Calculated properties

r2SCAN predicts that CeIr (Cmcm, no. 63) has a ħω_p (r²SCAN) of 3.87 eV, a r2SCAN resistivity of a square wire of width 8 nm at room temperature of 24.7 μΩ-cm, a r2SCAN electron-phonon resistivity at 77 K in the Ziman approximation of 3.57 μΩ-cm, a temperature coefficient of the phonon-limited resistivity at room temperature in r2SCAN of 0.34 % per K, a r2SCAN Drude scattering time τ at room temperature of 19.2 fs and a maximum-to-minimum directional resistivity ratio of 1.49.
r²SCAN+rVV10 predicts that AsGa2Se6Tl (P1, no. 1) has an ε(0) of 16.9.